Formula & Case & Method & Remark & log₁₀ of the desorption rate coefficient in s⁻¹ at 200 °C & log₁₀ of the desorption rate coefficient in s⁻¹ at 300 °C & log₁₀ of the desorption rate coefficient in s⁻¹ at 400 °C \\
\hline
atomic Cl on Co(0001) & - & detailed balance with unit sticking on r²SCAN+rVV10//rev-vdW-DF2 & the same calculation in rev-vdW-DF2 missed its lab check on binding energies & -28.0 & -20.6 & -15.4 \\
AlHI2 adsorbate on the aluminum-terminated (001) face of θ-CuAl2 & - & detailed balance with unit sticking on optB88-vdW//rev-vdW-DF2 & the same calculation in rev-vdW-DF2 missed its lab check on binding energies & -3.8 & -0.1 & 2.4 \\
adsorbed AlH2F on Rh(111) & - & detailed balance with unit sticking on RPBE//rev-vdW-DF2 & the same calculation in rev-vdW-DF2 missed its lab check on binding energies; a bond is so stretched that an adsorbate may be little more than its pieces & -14.4 & -9.1 & -5.4 \\
adsorbed H2 on Ru(10-11) & - & detailed balance with unit sticking on RPBE//rev-vdW-DF2 & the same calculation in rev-vdW-DF2 missed its lab check on binding energies; some starts fell apart, so it may be short-lived & 11.3 & 11.8 & 12.1 \\
adsorbed PtO on Pt(111) & - & detailed balance with unit sticking on optB88-vdW//rev-vdW-DF2 & the same calculation in rev-vdW-DF2 missed its lab check on binding energies & -25.1 & -17.9 & -12.8 \\
Al(C2H5)2Br on the Al/Sc-terminated (111) surface of Al3Sc & - & detailed balance with unit sticking on r²SCAN+rVV10//rev-vdW-DF2 & the same calculation in rev-vdW-DF2 missed its lab check on binding energies; some starts fell apart, so it may be short-lived & -1.1 & 2.1 & 4.3 \\
CH3 adsorbed on Si-terminated t-WSi2(112) & - & detailed balance with unit sticking on optB88-vdW//rev-vdW-DF2 & the same calculation in rev-vdW-DF2 missed its lab check on binding energies & -13.1 & -8.0 & -4.5 \\
Ir(MeCp)(chd) adsorbed on Ir(211) & chd: 1,3-cyclohexadiene & detailed balance with unit sticking on optB88-vdW//rev-vdW-DF2 & the same calculation in rev-vdW-DF2 missed its lab check on binding energies; some starts fell apart, so it may be short-lived & -31.6 & -22.7 & -16.4 \\